Computed values

r2SCAN+rVV10 run on bare Rh(111), band of the in-plane vibration of H bonded to three Rh (the higher in wavenumber of 2 such; one mode per cell) at the reacting site before the step Cl* + H* → HCl (earlier: HCl dissociates at a bond to H), 1.0 nm² cell (remark: not checked against measurements) finished: infrared intensity (per cell, field normal to the surface) = 0.0 km/mol